gaseous GeH2(SiH3)⁻, singlet, anion of: dihydrido(silyl)germanium | ωB97X-D3(BJ) | zero point energy (ZPE): 1.009 eV | lowest harmonic vibrational wavenumber: 163 cm⁻¹ | largest harmonic wavenumber: 2108 cm⁻¹
gaseous SnClI3⁺, doublet, cation of: chlorotriiodotin | ωB97X-D3(BJ) | zero point energy (ZPE): 0.090 eV | lowest harmonic vibrational wavenumber: 43 cm⁻¹ | largest harmonic wavenumber: 434 cm⁻¹
gaseous RhH(PF3)2⁻, doublet, anion of: hydridobis(trifluorophosphine)rhodium | ωB97X-D3(BJ) | zero point energy (ZPE): 0.703 eV
gaseous TaOF3, name: trifluorooxotantalum | ωB97X-D3(BJ) | zero point energy (ZPE): 0.260 eV | lowest harmonic vibrational wavenumber: 170 cm⁻¹ | largest harmonic wavenumber: 1052 cm⁻¹
gaseous SnO(OH)⁻, singlet, anion of: hydroxooxotin | ωB97X-D3(BJ) | zero point energy (ZPE): 0.407 eV
gaseous GaI, name: gallium monoiodide | ωB97X-D3(BJ) | zero point energy (ZPE): 0.015 eV | harmonic vibrational frequency: 238 cm⁻¹
gaseous Ga(SiCl3)Cl2⁺, doublet, cation of: dichloro(trichlorosilyl)gallium | ωB97X-D3(BJ) | zero point energy (ZPE): 0.246 eV | lowest harmonic vibrational wavenumber: 16 cm⁻¹ | largest harmonic wavenumber: 707 cm⁻¹
gaseous GeH⁻, triplet, anion of: germylidyne radical | ωB97X-D3(BJ) | zero point energy (ZPE): 0.108 eV | harmonic vibrational frequency: 1750 cm⁻¹
gaseous TaO2(OH)⁺, doublet, cation of: hydroxodioxotantalum | ωB97X-D3(BJ) | zero point energy (ZPE): 0.496 eV | lowest harmonic vibrational wavenumber: 187 cm⁻¹ | largest harmonic wavenumber: 3852 cm⁻¹
gaseous InH2Br, name: bromodihydridoindium | ωB97X-D3(BJ) | zero point energy (ZPE): 0.349 eV
gaseous Te(OH)2, name: dihydroxotellurium | ωB97X-D3(BJ) | zero point energy (ZPE): 0.754 eV | lowest harmonic vibrational wavenumber: 222 cm⁻¹ | largest harmonic wavenumber: 3867 cm⁻¹
gaseous PO⁺, singlet, cation of: phosphorus monoxide | ωB97X-D3(BJ) | zero point energy (ZPE): 0.094 eV | harmonic vibrational frequency: 1510 cm⁻¹
gaseous AsH2(NEt2), name: (diethylamino)arsine | ωB97X-D3(BJ) | zero point energy (ZPE): 4.256 eV
gaseous SnCl3(OMe)⁺, doublet, cation of: trichloro(methoxo)tin | ωB97X-D3(BJ) | zero point energy (ZPE): 1.159 eV
gaseous WO(OMe)⁺, triplet, cation of: methoxooxotungsten | ωB97X-D3(BJ) (remark: a ground state's spin is unsure) | zero point energy (ZPE): 1.229 eV | lowest harmonic vibrational wavenumber: 90 cm⁻¹ | largest harmonic wavenumber: 3208 cm⁻¹
gaseous BH2Me, name: methylborane | ωB97X-D3(BJ) | zero point energy (ZPE): 1.524 eV | lowest harmonic vibrational wavenumber: 173 cm⁻¹ | largest harmonic wavenumber: 3153 cm⁻¹
gaseous SnMeF3⁺, doublet, cation of: trifluoro(methyl)tin | ωB97X-D3(BJ) | zero point energy (ZPE): 1.085 eV | lowest harmonic vibrational wavenumber: 86 cm⁻¹ | largest harmonic wavenumber: 3222 cm⁻¹
gaseous Ru(Me-amd)2(CO), name: carbonylbis(N,N'-dimethylacetamidinato)ruthenium | ωB97X-D3(BJ) | zero point energy (ZPE): 7.412 eV
gaseous IO⁻, singlet, anion of: iodine monoxide | ωB97X-D3(BJ) | zero point energy (ZPE): 0.039 eV | harmonic vibrational frequency: 632 cm⁻¹
gaseous Si(SiMe3)F3⁺, doublet, cation of: trifluoro(trimethylsilyl)silane | ωB97X-D3(BJ) | zero point energy (ZPE): 3.272 eV
gaseous Mo(allyl)(CO)2⁻, singlet, anion of: (allyl)dicarbonylmolybdenum | ωB97X-D3(BJ) | zero point energy (ZPE): 2.320 eV
gaseous AuMe(CNMe), name: methyl(methyl isocyanide)gold | ωB97X-D3(BJ) | zero point energy (ZPE): 2.277 eV
gaseous Ta(NtBu)(NEtMe)⁻, doublet, anion of: (tert-butylimido)(ethylmethylamido)tantalum | ωB97X-D3(BJ) | zero point energy (ZPE): 6.401 eV
gaseous Zn(OiPr), name: isopropoxozinc | ωB97X-D3(BJ) | zero point energy (ZPE): 2.658 eV